DFT results

At the PBEsol level, HfZrTa₂N₄ [R3m] shows an electronic DOS in a window of about ±0.2 eV centered on the Fermi energy of 0.376 states/eV per atom.
According to GAM, V₂Fe₃Ni₃ [Pmmm] (remark: doubtful) has an electronic DOS in a window of about ±0.2 eV centered on the Fermi energy of 0.660 states/eV per atom, a spin polarization near EF of -90.33 % and a maximum site-projected spin moment of 2.507 μ_B.